Calculated properties

r2SCAN+rVV10 run on AgLaZnIn2 (No. 107) finished: D(E) averaged from about 0.2 eV below to about 0.2 eV above EF = 0.465 states/eV per atom